Calculated properties

Crystal & Space group & Functional & Result \\
\hline
ordered PdNiGe0.5Si1.5 & Pm, no. 6 & PBEsol & a-axis lattice constant 5.408 Å; unit-cell edge length b 3.407 Å; c 5.886 Å; calculated density 7.459 g/cm³; average nearest-neighbor distance 2.345 Å; lattice parameter β (conventional cell) 90.48 ° \\
Pb2BiNbO6 & Amm2, no. 38 & r2SCAN & electron effective mass 0.59 m_0 \\